orthorhombic BaNiNpS<sub>3</sub> (barium nickel neptunium sulfide) in Cmcm by r2SCAN -> quadrupole coupling size (Ni) 7.66 MHz, highest NQR line (Ni) 3.94 MHz